Computed values

At the r²SCAN level, the (001) surface of KAt (Fm-3m) (14.4 Å film) shows an electron affinity of 1.91 eV. At the r²SCAN+D4+SOC level, the (010) surface of ordered Mg0.5Cd0.5Te (C2/m, #12) (4.2 Å thick film) shows an electron affinity of 3.78 eV. At the r²SCAN+D3(BJ)-ATM level, the (11-20) surface of CdIn4Sb4S (R3m, #160) (6.8 Å thick film) shows an electron affinity of 4.27 eV. According to HSE06+D3, a 2D sheet of CaPS3 (R-3, #148) (3-layer slab) has an electron affinity of 3.57 eV. According to GGA-PBEsol, the (100) surface of Na2TlPS4 (I-42m, #121) (14.1 Å thick film) has an electron affinity of 3.29 eV. At the mBEEF level, the (100) surface of SrO3 (Aea2, #41) (17.6 Å thick film) shows an electron affinity of 1.30 eV. At the HSE level, the (010) surface of BeCd2SeTe2 (Imm2, #44) (4.3 Å thick film) shows an electron affinity of 2.93 eV. According to r²SCAN, the (010) surface of ordered Hg0.2Zn0.8S0.6Te0.4 (Cm, #8) (4.1 Å thick film) has an electron affinity of 3.26 eV. At the r²SCAN+D3(BJ) level, a 2D sheet of ordered SnS0.5Se1.5 (P-1, #2) (layer number N = 1) shows an electron affinity of 5.25 eV. According to MS-PBEl, the (010) surface of MgCdHgS3 (Imm2, #44) (10.3 Å thick film) has an electron affinity of 4.03 eV. At the r²SCAN level, a 2D sheet of ordered W0.5Mo0.5S0.5Se1.5 (Pmc21, #26) (layer number N = 1) (remark: doubtful) shows an electron affinity of 3.92 eV. At the GGA-PBEsol level, the (11-20) surface of PbSnO3 (R-3c, #167) (8.7 Å thick film) shows an electron affinity of 4.38 eV. At the r²SCAN level, the (110) surface of Hf2FePtSb2 (I-42d, #122) (10.9 Å thick film) shows an electron affinity of 4.02 eV. According to DFT-LDA, Pb_Sn (next to 4 S and 2 Se) in a sheet of HfSn2S3Se3 (16.7% Pb-doped) has an electron affinity of 5.99 eV. At the HSE12 level, the (10-10) surface of Ca2PbBr6 (P-31m) (12.6 Å film) shows an electron affinity of 2.37 eV. At the vdW-DF3-opt1 level, a (010) film of Sr2Zn3O5 (about 8 Å thick (on the ordered crystal's own axes), with Mg for the outermost Zn) shows an electron affinity of 2.71 eV.